Calculated properties

At the rev-vdW-DF2 level, the band of the scissor of PH2 bonded to Ge (one mode per cell) at the reacting site after the step PH3(g) → PH2* + H* (at the two atoms of one dimer (bare Ge and bare Ge)) on clean 2×1-reconstructed Si(001) surface (2.4 nm² surface cell) (remark: the product may have lower forms) shows a ν̃_harm of 1050 cm-1.

At the PBEsol level, the band of the bend of OH bonded to Si (mixed with the Si-O stretch of OH bonded to Si; motion of the slab's own bonds; the 4th highest in wavenumber of 4 such; one mode per cell) at the reacting site before the step O-H* + Hf(NEtMe)4 → O-Hf(NEtMe)3* + HNEtMe on amorphous SiO2 with a surface OH density of 4.1 nm⁻² (1.5 nm² surface cell) (remark: such values missed their lab check in r2SCAN+rVV10; one small patch, and a learned potential made the glass; less sure, as it couples to atoms that were held) shows a ν̃_harm of 814 cm-1.